Relaxed structures from a DFT study of these cases:
- an O vacancy with added F near the interface of orthorhombic Hf0.5Zr0.5O2(100) on amorphous Al2O3
- an O vacancy near the interface of orthorhombic Hf0.5Zr0.5O2(100) on amorphous Al2O3

They can include metastable forms and reference structures, such as a clean host or a free molecule. Learned potentials proposed many of the starting structures, and made any amorphous part.

A periodic cell (Al54FHf25O181Zr25, charge -1), relaxed in HSE06:
286
Lattice="11.3069 0 0 0.0483 11.343 0 0 0 24.4208" pbc="T T T"
O 6.197 1.61 0.1
O 7.11 3.977 0.058
O 3.623 8.175 0.126
O 7.552 8.663 0.09
O 4.478 10.78 0.091
O 1.38 3.399 0.162
O 4.7 4.505 0.237
O 8.634 6.104 0.168
O 10.078 10.068 0.39
O 8.955 2.186 0.467
O 11.137 6.463 0.506
O 1.808 10.997 0.51
Zr 6.4 11.131 0.957
Zr 1.909 1.649 1.138
Zr 8.868 4.254 1.149
Zr 4.149 6.39 1.068
Zr 11.104 8.309 1.242
Hf 1.077 5.073 1.42
Hf 9.866 0.618 1.55
Hf 5.531 3.055 1.476
Hf 7.56 7.221 1.506
Hf 3.245 9.741 1.469
O 3.775 1.851 1.789
O 8.147 10.974 1.948
O 10.645 4.069 2.071
O 1.542 8.618 2.071
O 5.922 6.217 2.263
O 9.445 7.935 2.413
O 0.413 1.149 2.481
O 7.306 3.433 2.548
O 2.795 5.658 2.522
O 5.087 10.229 2.459
O 6.046 1.238 2.707
O 1.607 3.414 2.777
O 8.371 5.683 2.792
O 3.858 8.016 2.759
O 10.535 10.31 2.881
O 0.383 6.442 3.08
O 7.094 8.57 3.07
O 2.649 10.961 3.1
O 9.399 1.807 3.179
O 4.886 3.977 3.231
Zr 4.348 0.635 3.738
Zr 8.773 9.67 3.727
Zr 11.136 2.91 3.785
Zr 2.12 7.434 3.805
Zr 6.622 5.14 3.865
Hf 7.573 1.859 4.069
Hf 3.06 4.089 4.119
Hf 9.892 6.387 4.087
Hf 5.342 8.653 4.107
Hf 0.805 10.916 4.098
O 3.148 2.004 4.582
O 0.993 8.884 4.65
O 7.768 11.182 4.617
O 9.997 4.364 4.659
O 5.499 6.606 4.777
O 0.166 1.301 5.106
O 2.417 5.851 5.134
O 9.264 8.132 5.072
O 4.703 10.391 5.096
O 6.971 3.526 5.153
O 5.814 1.319 5.383
O 1.286 3.566 5.401
O 8.108 5.895 5.393
O 3.612 8.103 5.427
O 10.406 10.395 5.442
O 6.771 8.971 5.689
O 8.897 2.078 5.803
O 11.155 6.583 5.798
O 2.099 11.107 5.824
O 4.151 4.181 5.872
Zr 1.982 1.806 6.393
Zr 8.729 4.114 6.413
Zr 11.024 8.652 6.392
Zr 6.535 10.935 6.399
Zr 4.281 6.339 6.461
Hf 10.012 0.658 6.711
Hf 0.986 5.157 6.735
Hf 7.779 7.53 6.74
Hf 5.502 2.899 6.773
Hf 3.235 9.688 6.751
F 6.086 5.006 6.864
O 3.789 1.704 7.295
O 10.553 4.029 7.315
O 1.494 8.605 7.307
O 8.355 10.923 7.3
O 5.902 7.141 7.505
O 0.49 1.15 7.719
O 2.765 5.672 7.742
O 5.053 10.177 7.738
O 7.386 3.286 7.837
O 9.57 7.963 7.763
O 6.141 1.128 8.046
O 8.344 5.74 7.986
O 10.689 10.241 8.021
O 1.608 3.415 8.059
O 3.728 8.036 8.09
O 9.466 1.728 8.52
O 0.37 6.281 8.453
O 7.314 8.765 8.453
O 2.699 10.828 8.49
O 4.911 3.843 8.604
Zr 4.4 0.551 9.046
Zr 6.615 5.074 9.022
Zr 11.116 2.868 9.051
Zr 2.079 7.377 9.063
Zr 8.93 9.793 9.081
Hf 5.461 8.422 9.216
Hf 9.867 6.407 9.347
Hf 0.857 10.836 9.298
Hf 7.634 1.842 9.421
Hf 3.089 3.973 9.406
O 5.353 6.418 9.851
O 0.939 8.835 9.938
O 3.193 1.931 9.956
O 10.071 4.381 9.995
O 7.767 11.183 10.018
O 0.233 1.202 10.297
O 2.422 5.704 10.276
O 7.037 3.596 10.365
O 9.317 8.141 10.419
O 8.072 5.89 10.545
O 4.747 10.319 10.485
O 5.758 1.339 10.709
O 1.317 3.463 10.737
O 3.528 8.008 10.7
O 10.351 10.459 10.654
O 6.748 8.842 10.976
O 8.924 2.05 11.174
O 11.134 6.624 11.16
O 2.122 10.912 11.204
O 4.335 4.204 11.274
Zr 1.884 1.54 11.548
Zr 8.643 4.171 11.661
Zr 4.104 6.257 11.664
Zr 11.064 8.766 11.661
Zr 6.5 10.811 11.657
Hf 0.814 5.067 11.872
Hf 7.868 7.425 11.95
Hf 3.416 9.517 12.081
Hf 10.002 0.614 12.185
Hf 5.331 2.699 12.221
O 5.908 6.816 12.356
O 10.468 4.136 12.656
O 8.447 10.662 12.705
O 3.419 1.964 12.787
O 2.345 5.92 12.759
O 1.502 8.528 12.799
O 0.381 1.638 12.937
O 7.098 3.373 12.962
O 8.323 5.706 13.101
O 9.684 8.08 13.134
O 11.118 10.353 13.131
O 6.105 0.876 13.191
O 5.214 9.76 13.184
O 3.818 7.688 13.457
O 7.395 8.246 13.832
O 9.429 1.984 13.913
Al 10.97 2.988 13.943
O 1.37 3.863 13.936
Al 5.631 7.8 13.89
O 2.885 10.424 13.888
Al 2.108 7.165 14.058
Al 8.681 9.499 14.074
Al 2.895 2.898 14.206
O 4.411 3.798 14.164
Al 1.216 9.908 14.187
Al 7.915 2.729 14.359
O 0.311 6.375 14.49
Al 7.681 5.744 14.741
Al 10.176 7.353 14.743
Al 6.407 0.309 14.819
O 5.933 6.08 14.809
Al 4.222 9.932 14.994
Al 4.475 5.176 15.213
O 1.583 8.426 15.299
O 7.79 10.541 15.263
O 8.086 4.14 15.415
Al 0.964 4.962 15.41
O 2.756 5.816 15.381
O 10.032 9.046 15.412
O 7.002 1.792 15.481
O 5.286 8.52 15.497
O 2.363 2.086 15.569
O 10.8 3.875 15.591
O 0.787 10.965 15.639
O 8.919 6.597 15.74
O 5.077 11.303 15.799
Al 1.668 0.885 16.512
O 3.252 9.923 16.523
Al 11.025 9.954 16.584
Al 9.363 3.992 16.653
O 4.447 4.899 16.968
Al 6.128 8.146 17.002
Al 2.214 8.638 16.953
Al 8.223 10.298 16.955
Al 7.329 1.98 17.176
O 1.162 5.223 17.234
O 9.081 2.325 17.264
O 7.862 8.627 17.337
O 6.652 6.461 17.442
O 9.826 10.901 17.439
Al 2.916 5.661 17.477
Al 4.35 10.99 17.486
Al 8.557 6.876 17.675
O 7.317 0.291 17.757
O 0.479 1.379 17.751
O 3.082 7.379 17.785
O 0.719 9.163 17.816
O 2.788 0.609 17.861
O 6.455 3.226 17.87
Al 5.945 4.857 17.913
O 5.349 9.412 17.936
O 8.987 5.075 17.992
Al 10.118 1.204 18.183
O 10.328 7.145 18.268
Al 0.21 5.845 18.603
O 5.064 0.31 18.991
Al 1.643 1.07 19.176
O 3.098 5.338 19.306
Al 0.043 8.332 19.312
Al 6.885 0.102 19.468
O 1.207 6.991 19.498
Al 4.992 9.206 19.619
O 5.862 4.932 19.68
O 7.981 6.802 19.729
O 10.175 2.089 19.759
O 1.665 2.827 19.752
O 10.844 4.716 19.775
Al 3.049 7.234 19.767
O 3.217 9.191 19.845
O 4.987 7.468 19.875
Al 9.035 5.131 19.962
O 0.525 11.18 19.99
O 8.742 0.153 20.058
O 9.832 8.899 20.141
O 4.437 2.833 20.343
O 8.115 3.691 20.317
Al 3.037 3.875 20.251
Al 4.442 1.074 20.442
O 6.789 1.631 20.359
Al 0.065 3.177 20.404
Al 6.307 6.454 20.35
O 6.389 10.022 20.365
O 2.763 0.531 20.506
Al 6.267 3.378 20.496
Al 8.58 1.959 20.637
Al 10.237 10.589 20.669
Al 2.054 10.231 20.753
O 0.824 8.934 20.977
Al 8.909 7.695 21.153
O 9.321 5.987 21.568
O 3.036 7.169 21.816
O 2.493 4.292 21.939
O 4.989 0.297 21.969
O 7.737 8.711 22.03
O 0.196 2.747 22.115
O 6.414 6.257 22.088
Al 6.309 10.298 22.119
O 6.232 3.524 22.301
O 8.727 2.062 22.401
O 0.467 6.355 22.446
Al 0.269 8.112 22.418
O 2.783 10.088 22.42
O 10.289 10.561 22.42
O 5.296 8.887 22.567
Al 2.124 5.901 22.656
Al 3.594 8.548 22.818
Al 1.768 2.976 22.916
O 9.862 7.984 22.888
Al 3.627 0.14 23.11
Al 6.598 7.78 23.119
Al 10.06 5.998 23.298
O 2.713 1.6 23.381
Al 7.305 2.504 23.422
Al 10.171 2.467 23.42
Al 6.054 4.987 23.42
Al 8.84 9.579 23.413
O 7.414 10.863 23.403
O 10.034 4.221 23.775
O 0.807 8.936 23.84
Al 0.237 10.674 23.832
O 11.122 1.094 24.234
O 5.929 6.686 24.348
O 2.427 5.833 24.379

A periodic cell (Al54FHf25O181Zr25, charge -1), relaxed in HSE06:
286
Lattice="11.3069 0 0 0.0483 11.343 0 0 0 24.4208" pbc="T T T"
O 6.185 1.624 0.095
O 7.101 3.985 0.061
O 3.614 8.185 0.118
O 7.56 8.654 0.074
O 4.474 10.788 0.094
O 1.373 3.406 0.158
O 4.689 4.509 0.222
O 8.632 6.102 0.158
O 10.074 10.075 0.398
O 8.943 2.191 0.469
O 11.129 6.476 0.504
O 1.801 11.004 0.515
Zr 6.388 11.153 0.964
Zr 1.893 1.657 1.139
Zr 8.862 4.258 1.149
Zr 4.143 6.399 1.055
Zr 11.097 8.319 1.251
Hf 1.067 5.083 1.409
Hf 5.524 3.071 1.472
Hf 7.557 7.219 1.491
Hf 3.24 9.75 1.47
Hf 9.849 0.616 1.566
O 3.764 1.862 1.788
O 8.13 10.962 1.951
O 10.632 4.091 2.08
O 1.54 8.624 2.075
O 5.927 6.186 2.225
O 9.44 7.939 2.419
O 0.4 1.143 2.487
O 2.788 5.655 2.51
O 5.077 10.248 2.473
O 7.295 3.452 2.561
O 6.046 1.255 2.7
O 3.87 8.017 2.735
O 1.579 3.407 2.756
O 8.372 5.693 2.789
O 10.495 10.322 2.91
O 7.07 8.566 3.038
O 0.392 6.445 3.078
O 2.647 10.953 3.109
O 9.38 1.828 3.179
O 4.876 3.972 3.235
Zr 4.348 0.649 3.737
Zr 8.712 9.675 3.743
Zr 11.112 2.911 3.79
Zr 2.141 7.446 3.804
Zr 6.616 5.162 3.857
Hf 7.554 1.913 4.091
Hf 3.032 4.065 4.076
Hf 9.91 6.385 4.068
Hf 5.329 8.663 4.113
Hf 0.792 10.916 4.099
O 3.094 1.983 4.551
O 0.975 8.877 4.635
O 7.784 11.249 4.614
O 9.975 4.372 4.663
O 5.468 6.611 4.718
O 0.146 1.299 5.109
O 2.443 5.838 5.124
O 9.287 8.127 5.077
O 4.73 10.411 5.12
O 6.958 3.592 5.198
O 5.804 1.378 5.369
O 1.262 3.569 5.392
O 8.096 5.927 5.388
O 3.592 8.13 5.392
O 10.41 10.394 5.463
O 6.884 9.036 5.598
O 8.879 2.102 5.824
O 4.092 4.118 5.837
O 11.165 6.578 5.793
O 2.087 11.09 5.83
Zr 1.975 1.796 6.382
Zr 8.706 4.153 6.432
Zr 4.255 6.197 6.401
Zr 11.058 8.664 6.388
Zr 6.531 10.996 6.371
Hf 9.994 0.657 6.714
Hf 0.969 5.148 6.745
Hf 7.874 7.569 6.669
Hf 5.501 3 6.818
Hf 3.258 9.681 6.758
O 5.87 5.142 7.096
F 5.803 7.476 7.162
O 3.781 1.69 7.274
O 10.536 4.049 7.331
O 1.517 8.601 7.305
O 8.344 10.886 7.303
O 0.479 1.148 7.718
O 9.591 7.98 7.74
O 2.762 5.651 7.75
O 5.088 10.199 7.752
O 7.422 3.317 7.877
O 6.165 1.152 8.021
O 8.314 5.801 7.979
O 10.686 10.238 8.035
O 1.591 3.406 8.06
O 3.748 8.071 8.129
O 9.46 1.711 8.529
O 0.369 6.29 8.455
O 7.302 8.644 8.471
O 2.707 10.835 8.493
O 4.892 3.645 8.727
Zr 4.399 0.609 9.013
Zr 6.581 5.039 9.032
Zr 11.104 2.856 9.055
Zr 2.095 7.384 9.057
Zr 8.909 9.774 9.077
Hf 9.857 6.393 9.34
Hf 5.429 8.57 9.295
Hf 0.86 10.841 9.296
Hf 7.628 1.842 9.429
Hf 3.062 3.957 9.42
O 5.391 6.516 9.71
O 0.953 8.837 9.938
O 3.142 1.912 9.956
O 10.059 4.371 9.99
O 7.75 11.174 10.001
O 0.224 1.198 10.314
O 2.433 5.721 10.28
O 7.002 3.559 10.43
O 9.319 8.126 10.409
O 4.757 10.316 10.465
O 8.082 5.869 10.559
O 5.741 1.324 10.705
O 1.316 3.473 10.749
O 3.542 8.03 10.71
O 10.337 10.448 10.651
O 6.763 8.873 11
O 8.923 2.041 11.179
O 11.136 6.621 11.167
O 2.121 10.909 11.217
O 4.352 4.246 11.272
Zr 1.885 1.535 11.566
Zr 4.098 6.276 11.65
Zr 8.645 4.169 11.673
Zr 11.07 8.763 11.652
Zr 6.508 10.836 11.674
Hf 0.822 5.075 11.889
Hf 7.877 7.419 11.94
Hf 3.41 9.531 12.097
Hf 10.011 0.614 12.181
Hf 5.37 2.732 12.189
O 5.908 6.822 12.326
O 10.475 4.138 12.66
O 8.448 10.678 12.707
O 3.44 1.994 12.761
O 2.367 5.93 12.762
O 1.51 8.532 12.801
O 0.384 1.639 12.951
O 7.111 3.396 12.988
O 8.334 5.718 13.109
O 9.684 8.088 13.128
O 11.123 10.352 13.125
O 6.126 0.908 13.193
O 5.212 9.794 13.181
O 3.829 7.704 13.456
O 7.394 8.253 13.819
O 9.434 1.99 13.921
Al 10.976 2.991 13.949
O 1.38 3.873 13.935
Al 5.639 7.797 13.886
O 2.882 10.434 13.898
Al 2.118 7.174 14.062
Al 8.68 9.505 14.069
Al 2.914 2.907 14.195
O 4.423 3.811 14.163
Al 1.213 9.912 14.19
Al 7.924 2.734 14.374
O 0.317 6.38 14.479
Al 7.689 5.749 14.746
Al 10.179 7.358 14.735
Al 6.411 0.324 14.82
O 5.939 6.091 14.797
Al 4.228 9.942 14.996
Al 4.481 5.186 15.209
O 1.586 8.431 15.302
O 7.789 10.547 15.261
O 8.092 4.149 15.427
Al 0.971 4.971 15.408
O 2.762 5.829 15.38
O 10.036 9.052 15.405
O 7.007 1.8 15.494
O 2.371 2.08 15.547
O 5.295 8.53 15.49
O 10.808 3.883 15.594
O 0.787 10.97 15.64
O 8.925 6.607 15.739
O 5.08 11.315 15.797
Al 1.672 0.893 16.504
O 3.258 9.93 16.524
Al 11.025 9.958 16.584
Al 9.372 3.999 16.658
O 4.453 4.911 16.964
Al 6.133 8.156 16.998
Al 2.218 8.647 16.956
Al 8.225 10.307 16.954
Al 7.334 1.989 17.186
O 1.167 5.234 17.232
O 9.086 2.333 17.268
O 7.867 8.636 17.335
O 6.657 6.469 17.435
O 9.828 10.908 17.438
Al 2.922 5.671 17.476
Al 4.354 11.001 17.485
O 0.484 1.389 17.746
Al 8.563 6.885 17.676
O 7.322 0.298 17.761
O 3.087 7.388 17.785
O 0.722 9.172 17.817
O 2.792 0.621 17.855
O 6.456 3.233 17.879
Al 5.949 4.866 17.912
O 5.354 9.421 17.934
O 8.993 5.084 17.994
Al 10.124 1.21 18.183
O 10.334 7.154 18.268
Al 0.216 5.853 18.603
O 5.066 0.321 18.989
Al 1.647 1.077 19.172
O 3.101 5.345 19.303
Al 0.046 8.341 19.313
Al 6.888 0.109 19.47
O 1.212 7 19.498
Al 4.993 9.215 19.616
O 1.666 2.834 19.75
O 5.865 4.942 19.677
O 7.985 6.812 19.723
O 10.177 2.094 19.759
O 10.849 4.722 19.773
Al 3.053 7.243 19.767
O 3.218 9.199 19.844
O 4.99 7.478 19.871
Al 9.039 5.139 19.959
O 0.526 11.188 19.987
O 8.742 0.159 20.063
O 9.835 8.909 20.139
Al 3.038 3.881 20.248
O 4.439 2.842 20.341
O 8.119 3.698 20.314
Al 6.312 6.465 20.345
Al 4.445 1.083 20.442
O 6.791 1.64 20.359
Al 0.066 3.182 20.404
O 6.386 10.033 20.365
O 2.765 0.539 20.502
Al 6.271 3.387 20.491
Al 8.582 1.966 20.638
Al 10.239 10.597 20.672
Al 2.055 10.241 20.753
O 0.825 8.943 20.98
Al 8.911 7.705 21.15
O 9.321 5.994 21.564
O 3.037 7.176 21.81
O 2.489 4.299 21.934
O 4.989 0.308 21.971
O 7.737 8.725 22.02
O 0.194 2.75 22.115
O 6.423 6.264 22.079
Al 6.309 10.308 22.12
O 6.236 3.534 22.296
O 8.725 2.069 22.402
O 0.464 6.365 22.444
Al 0.267 8.123 22.421
O 2.783 10.098 22.42
O 10.288 10.57 22.424
Al 2.121 5.909 22.648
O 5.295 8.896 22.562
Al 3.593 8.557 22.813
Al 1.767 2.983 22.913
O 9.858 7.992 22.882
Al 3.626 0.149 23.111
Al 6.599 7.788 23.107
Al 10.057 6.003 23.295
O 2.707 1.605 23.382
Al 7.302 2.513 23.422
Al 10.168 2.47 23.424
Al 6.05 4.996 23.414
Al 8.837 9.585 23.413
O 7.41 10.869 23.41
O 10.037 4.225 23.779
O 0.8 8.945 23.845
Al 0.231 10.683 23.84
O 11.114 1.101 24.247
O 5.916 6.697 24.33
O 2.419 5.841 24.371
